Pd5Cu7 (C2/m) by r²SCAN => CIELAB lightness L* 83, a* 1, b* 5, chroma (C*_ab) 5
TiRhGe (P-62m) by r²SCAN => λ_dip (reflectance) 570 nm, R at the reflectance dip 50 %
SrPd2Sn4 (Pnma) by r²SCAN => Fermi-level density of states g(E_F) in the presence of SOC 0.41 per eV per atom
SrPuO5 (C2/c) by HSE => computed band gap E_g 2.32 eV
C8H9BrN2O4 (P-1) by r2SCAN+rVV10 => energy separation between the two highest valence bands 0.21 eV
BiZr3F15 (P-1) by HSE => computed minimum direct band gap 7.00 eV, computed electronic band gap E_g with SOC included 6.39 eV, computed lowest direct bandgap including spin-orbit interaction 6.45 eV
Li3Al2VO6 (C2/m) by r2SCAN+U => hole mass 2° off the a-axis 2.4 mₑ, hole effective mass at 2° from the normal to the ab plane 20 mₑ, hole effective mass along the b axis 22 mₑ
AgBSe2 (P2_1) by r2SCAN+rVV10 => m_e* at 14° from [101] 0.41 mₑ, electron mass parallel to the b-axis 0.69 mₑ, conduction-band effective mass at 20° from the a axis 6.6 mₑ